crystal, space group, system, functional, computed minimum direct energy gap [eV], experiment
B2AsSb, P-4m2, +2% biaxial strain in the (001) plane, GW (G₀W₀@PBE), 1.155, -
Ga2AlPAs2, I-4m2, "-3.6% biaxial strain in the (100) plane, other dimensions held", HSE06@PBE, 1.810, -
La3YO6, Cm, -, DFT-PBE, 3.957, -
γ-Y2Si2O7, P21/c, -, DFT-PBEsol, 5.003, -
TiWO5, I4mm, -, DFT (LDA), 0.500, -
rutile-type MgF2, -, +1.5% biaxial strain in the (001) plane, GW (G₀W₀@PBE), 11.02, unstrained MgF2 (P42/mnm): band gap = 12.0 eV
Cd6S5Se, Cm, -, HSE06@PBE, 1.905, -
ferroelectric LiNbO3, R3c, -, LAK, 4.093, "smallest direct gap = 3.8 eV (single crystal, optical absorption)"
WMoSe4, -, "sheet, on the lattice of WMoS4", DFT-PBE, 1.409, -
ZnSnO2, P4mm, at 1 GPa, DFT (LDA), 1.617, -
ZnGeO2, P4mm, on the lattice of SnGeO2, DFT (LDA), 2.063, -
In2GeSiO7, Cm, +3.6% biaxial strain in the (001) plane, HSE06@PBE, 3.895, -
zinc-blende ZnS, F-43m, -, GW (G₀W₀@PBE), 3.160, "band gap = 3.67 eV (zinc-blende, 298 K, direct, optical absorption)"
MgZnSe2, P3m1, +0.75% uniaxial strain along [0001], HSE06@PBE, 2.636, -
PbAs2S4, Pnma, -1.5% uniaxial strain along [001], HSE06@PBE, 1.546, -
Zn4SSeTe2, P3m1, -, DFT (r2SCAN), 0.823, -